{"compound": "monoclinic HfO₂", "system": "carbon–magnesium defect pair (CO–MgHf), charge +1, spin 1/2, on the O site with 3 Hf at a mean 2.08 Å, about C1 symmetry, nucleus: O with 1 C at 1.41 Å, 2 Hf at 2.22 to 2.42 Å and 1 Mg at 2.34 Å, 1.41 Å from the atom with the most spin", "method": "HSE06", "isotropic ¹⁷O hyperfine coupling a [MHz]": -21.6, "axial ¹⁷O hyperfine coupling b (A∥ = a + 2b) [MHz]": -21.1, "quadrupole coupling eQVzz/h of ¹⁷O [MHz]": -7.82, "field-gradient asymmetry η": 0.35, "net spin on the atom (in its Voronoi cell) [electrons]": 0.117, "net s spin on the atom (in its PAW sphere) [electrons]": 0.003}
{"compound": "θ-Al₂O₃", "space_group": "C2/m, no. 12", "system": "silicon–silicon defect pair (SiAl–SiAl), charge -1, spin 1/2, on the Al site with 4 O at a mean 1.77 Å and the Al site with 6 O at a mean 1.93 Å, about Cs symmetry, nucleus: O with 3 Al at 1.77 to 1.82 Å, 3.25 Å from the atom with the most spin", "method": "DD-PBE0 on HSE06 geometries", "remark": "this charge is never the stable one", "isotropic ¹⁷O hyperfine coupling a [MHz]": -68.5, "axial ¹⁷O hyperfine coupling b (A∥ = a + 2b) [MHz]": -7.76, "quadrupole coupling eQVzz/h of ¹⁷O [MHz]": 3.57, "net spin on the atom (in its Voronoi cell) [electrons]": 0.056}